First-principles data

Formula & Symmetry & Functional & Total magnetic moment per atom [μB per atom] \\
\hline
IO2 & Fdd2 & r²SCAN+D4 & 0.00 \\